{"compound": "monoclinic CaZrHf2O7", "space_group": "C2, no. 5", "system": "-1% isotropic strain within the (001) plane", "method": "PET-MAD-S 1.6 (machine-learned potential)", "V/N [A^3/atom]": 15.2}
{"compound": "rhombohedral ordered Sc0.5Al0.5N", "space_group": "R-3m, no. 166", "system": "at 7.5 gigapascals", "method": "GAM", "remark": "without LO-TO splitting", "ω_max(Γ) [cm⁻¹]": 674}